Calculated properties

We ran PET-OMat-S (machine-learned potential) on the neutral selenium vacancy (site 2 of 4) in Ga4FeAgSe8 in C2 (28-atom cell, from the pure elements) and found that its E_f is 1.86 eV. When the neutral tellurium vacancy in GaInTe2 in R-3m (28-atom cell, from the pure elements) is calculated with MS2 (remark: doubtful: it includes the strain energy of another functional's geometry), the E_f is 2.05 eV. We ran DFT (PBEsol) on a neutral C vacancy (site 3 of 5) in TiSi4C5 in R3m (40-atom cell, from the pure elements) and found that its E_f is 2.17 eV. We ran rVV10 on the neutral bismuth vacancy (site 1 of 2) in GeBi4Te7 in P-3m1 (36-atom cell, from the pure elements) (remark: doubtful) and found that its E_f is 2.43 eV. We ran DFT (PBEsol) on a neutral Te vacancy in Ge2STe in Pm (32-atom cell, from the pure elements) (remark: doubtful) and found that its E_f is 1.52 eV. We ran DFT (PBEsol) on a neutral H interstitial in SiGe in Imm2 (32-atom cell, Ge-rich) and found that its E_f is 0.88 eV. When a neutral nitrogen interstitial in copper (Cu) (27-atom cell, from the pure elements) is calculated with SevenNet-0 (machine-learned potential), the E_f is 2.33 eV. When the neutral silicon vacancy (site 2 of 2) in alpha-silicon nitride in P31c (28-atom cell, Si-rich) is calculated with DFT (PBE) (remark: doubtful: it includes the strain energy of another functional's geometry), the E_f is 11.00 eV.